crystal, symmetry, system, theory, theoretical band gap [eV]
ordered Ge1.5Si1.5N4, "Pm, no. 6", "-1.5% (100) biaxial strain, out-of-plane dimension fixed", HSE06@PBE, 5.2